cubic CsGeBr3 (Pm-3m); r2SCAN+rVV10; m_e*: 0.24 mₑ
Cu3O8Pb2SmSr2 (No. 123); r2SCAN shifted to the HSE06 gap (remark: 4f levels left out); theoretical offset of the absorption onset above the band gap: 0.04 eV; direct-transition absorption onset at α = 10 × 10⁴ cm⁻¹: 2.95 eV; α_direct at λ = 589 nm: 0.00 per μm; ideal solar cell efficiency η (thickness L = 0.5 μm, direct absorption): 14.9 %
LaPb2Se4Tl (No. 10); HSE; theoretical smallest direct gap: 1.20 eV; theoretical E_g (with SOC): 0.63 eV; theoretical lowest direct energy gap with spin–orbit effects: 0.74 eV
Sr2MgRhO6 (I4/m); r²SCAN; magnitude of the Mg quadrupole coupling constant: 0.747 MHz; highest zero-field quadrupole resonance frequency of the Mg nuclei: 0.224 MHz; EFG tensor eigenvalue V_zz for Rh: 1.03 ×10²¹ V/m²; EFG asymmetry parameter η at the Rh site: 0.00